Simulation summary

We ran PBE0-D3(BJ)/SMD//B3LYP-D4 on the aqueous cleavage of the Si-O bond of Si(NHSiH3)2(OH)-OSiH3 (a cluster model of silicon oxynitride) by H3PO4 (3 further explicit waters, etchant at 1 mol/L, an alternative to the lowest path found, associative path) (remark: this method missed its lab check) and found that its Gibbs free energy of activation ΔG‡ at 25 °C for the greatest climb from the reactants or any previously reached minimum is 64.5 kJ mol⁻¹.
We ran scalar-relativistic r²SCAN on an isolated system of one neutral fluorine atom and one neutral chlorine atom (lowest state found, referenced to the free atoms) (remark: not checked against measurements) and found that its interaction energy ΔE_int at 0.8 Å is 73.43 eV, its interaction energy ΔE_int at 0.9 Å is 39.69 eV, its interaction energy ΔE_int at 1 Å is 20.72 eV, its interaction energy ΔE_int at 1.1 Å is 9.929 eV, its interaction energy ΔE_int at 1.2 Å is 3.791 eV and its interaction energy ΔE_int at 1.3 Å is 0.352 eV.
When Cl interstitial in 2:1:1 (In:Ga:Zn) amorphous In-Ga-Zn oxide (site average, E_F at the conduction-band edge, referenced to ½Cl₂) is calculated with HISS (remark: a learned potential made the glass; not checked against measurements), the E_form, charge state -1 is -1.23 eV.
When Be-doped wurtzite ZnO with Be on 25% of cation sites ((0001) layer biaxially strained by 0%, one Zn₃₆Be₁₂O₄₈ quasirandom cell, no configurational averaging) is calculated with DFT-LDA (remark: not checked against measurements), the a lattice parameter is 3.054 angstrom and the c is 4.937 angstrom.
When As on Si's site next to B on Si's site in α-quartz SiO2 (P3221) (charge +1, spin 1/2, about C1 symmetry, nucleus: O with 2 Si at 1.61 to 1.63 Å, 2.63 Å from the atom with the most spin) is calculated with r²SCAN on HSE06 geometries (remark: HSE06, which gave the structure, may spread the hole too far), the ¹⁷O quadrupole coupling constant is -5.18 MHz and the N↑ − N↓ in the atom's Voronoi cell is 0.047 electrons.
We ran HSE on a complex of substitutional germanium on the silicon site and substitutional oxygen on the nitrogen site in beta-silicon nitride (charge 0, spin 1/2, on the N site with 3 Si at a mean 1.73 Å, about Cs symmetry, nucleus: O with 2 Si at 1.64 Å, part of the defect, 3.21 Å from the atom with the most spin) (remark: this charge is never the stable one) and found that its smallest-magnitude principal value of the ¹⁷O hyperfine tensor is 0.07 MHz, its ¹⁷O A-tensor eigenvalue of intermediate magnitude is 0.44 MHz, its ¹⁷O HFC principal value A_ii (greatest in magnitude) is 0.47 MHz and its core contribution to the ¹⁷O Fermi contact term is -0.01 MHz.
When hexafluorobutadiene adsorbed on bare Ir(111) (not dissociated, surface concentration 0.98E14 cm-2) is calculated with r²SCAN+rVV10, the shortest interfacial C-Ir bond, adsorbate C to substrate Ir is 2.07 angstrom, the largest change in C-C bond length on adsorption is 0.197 angstrom and the largest C-F bond length change, adsorbed minus free molecule is 0.085 angstrom.
We ran harmonic transition-state theory on rev-vdW-DF2 on CH₂OH* dissociation to HCHO* + H* at the (10-11) surface of ruthenium (remark: this method missed its lab check on barriers) and found that its log10 k_f(200 °C) in s⁻¹ is 8.7, its log10 k_f(300 °C) in s⁻¹ is 9.5, its log10 k_f(400 °C) in s⁻¹ is 10.1 and its 300 °C reverse rate constant per site at unit coverages, log10(k/s⁻¹) is 1.1.
We ran transition-state theory on optB88-vdW//r²SCAN+rVV10 on bis(ethylcyclopentadienyl)ruthenium adsorbed on a full inhibitor layer of butanethiol (bound by BuSH + OH* → C4H9S* + H2O; 3.1 per nm²), less one molecule per cell, on amorphous Ta₂O₅ surface bearing 4.7 OH groups per nm² (1.27 nm² supercell, gas pressure 10 Pa) (remark: not checked against measurements; one patch of a glass that a learned potential made; the slab has a lower form; with estimated vibrations) and found that its common logarithm of the fraction of sites occupied by the intact molecule at equilibrium at 250 °C, disregarding reactions is 0.0.
When the reaction Si-N + HBr → Si-Br + H-N of one molecule with one Si-N bond in Si₂N₂O (amorphous) (one representative 1.76 Å bond, attacked Si coordinated by 1 O and 3 N, leaving N by 3 Si at 134° and 139° to that bond) is calculated with r²SCAN+rVV10 (remark: this method missed its lab check on reaction energies; a learned potential made the glass; the molecule splits at another bond first), the Gibbs free energy of reaction at 25 °C with each gas at 1 bar is 2.62 eV, the Gibbs free energy of reaction at 400 °C with each gas at 1 bar is 3.25 eV and the Gibbs free energy of reaction at 900 °C with each gas at 1 bar is 4.05 eV.
When an O atom (bonded to 3 In and 1 Zn; 3.49 Å from the defect) at interstitial H (charge +1; as a hydroxyl; nearest metals Zn at 2.3 Å, In at 2.6 Å, In at 2.7 Å, In at 2.8 Å and In at 2.8 Å) in amorphous InZnO_x (In/Zn = 2/1) is calculated with HSE06 on r²SCAN geometries (remark: such values missed their lab check; a learned potential made the glass), the ¹⁷O quadrupole coupling constant (C_Q) is -2.89 MHz.
We ran CCSD(T)//ωB97X-D3(BJ) on gaseous Si(CF3)Cl (name: chloro(trifluoromethyl)silicon) (remark: not checked against measurements) and found that its ionization energy without geometry relaxation is 10.13 eV, its adiabatic IP is 9.63 eV, its vertical electron affinity (VEA) is 1.52 eV and its VDE of the anion is 1.96 eV.